[r2SCAN+rVV10//rev-vdW-DF2] reaction NiCp(NO)* + H* → Ni(NO)* + CpH* on Si-terminated NiSi2(111) precovered with 7.8 H per nm², slab cell with a surface area of 1.15 nm² (remark: the same calculation in rev-vdW-DF2 missed its lab check on clean surfaces' barriers; the layer rearranges into a higher form than its reference, and a lower one may exist; the surface itself rearranges; DFT didn't follow the whole path): activation energy relative to the separately adsorbed reactants = 1.13 eV
[r2SCAN+rVV10//rev-vdW-DF2] H2* + Cl* → HCl* + H* at the (110) facet of IrAl terminated by both Al and Ir, with 7.8 Cl per nm² already preadsorbed, slab cell with a surface area of 1.02 nm² (remark: the same calculation in rev-vdW-DF2 missed its lab check on clean surfaces' barriers; the layer rearranges into a higher form than its reference, and a lower one may exist): activation energy relative to the separately adsorbed reactants = 0.90 eV, reverse barrier referenced to the products adsorbed separately = 1.57 eV
[rev-vdW-DF2] Langmuir–Hinshelwood step cyclo[C(CH(CH3)2)CHCHC(CH3)(O)CHCH](a) + O(a) → cyclo[C(C(CH3)2)CHCHC(CH3)(O)CHCH](a) + OH(a) over Ru(10-11) (remark: this method missed its lab check; a lower path, on which other bonds change too, may exist; only an estimate, as no saddle converged): activation energy relative to the separately adsorbed reactants = 1.50 eV
[r2SCAN+rVV10//rev-vdW-DF2] the reaction NH2* + O* → NH* + OH* on Si/Ti-terminated Ti5Si3(0001) (remark: the same calculation in rev-vdW-DF2 missed its lab check; run without spin, with rev-vdW-DF2's change with spin added; the program warned about an electronic state; an adsorbed atom has sunk below the surface; a much lower path may exist): activation energy relative to the separately adsorbed reactants = 2.67 eV
[r2SCAN+rVV10//rev-vdW-DF2] step in which adsorbed CH2CHCH2O and adsorbed O react to give adsorbed CH2CHCHO and adsorbed OH on Ni(111) (remark: the same calculation in rev-vdW-DF2 missed its lab check): activation energy relative to the separately adsorbed reactants = 1.38 eV
[optB88-vdW//rev-vdW-DF2] reaction Co(CH2CHCH2)(CO)3* + H* -> Co(CO)3* + CH3CHCH2* on silicon-terminated CoSi2(111) precovered with 8.1 H/nm², slab cell with a surface area of 1.49 nm² (remark: the same calculation in rev-vdW-DF2 missed its lab check on clean surfaces' barriers; the layer has a lower arrangement that the search missed; the barrier may be far too high, as the path may not begin at the reactant's lowest pose; only an estimate, as no saddle converged): activation energy relative to the separately adsorbed reactants = 2.06 eV
[rev-vdW-DF2] reaction CH3OH* + F* → CH3O* + HF* on Mo(321) precovered with 10.8 F per nm², slab cell with a surface area of 1.11 nm² (remark: this method missed its lab check on clean surfaces' barriers): activation energy relative to the separately adsorbed reactants = 0.30 eV, reverse barrier referenced to the products adsorbed separately = 0.45 eV
[optB88-vdW//rev-vdW-DF2] reaction Ni(iPr-amd)2* + H* → Ni(iPr-amd)* + HiPr-amd* on Al-terminated NiAl(100), HiPr-amd: N,N'-diisopropylacetamidine, iPr-amd: N,N'-diisopropylacetamidinate (remark: the same calculation in rev-vdW-DF2 missed its lab check; an adsorbed state has a lower form, perhaps behind a barrier; the path may rise further; a lower minimum lies just before the saddle; only an estimate, as no saddle converged; the top lies below the separated reactants or products): activation energy relative to the separately adsorbed reactants = -0.18 eV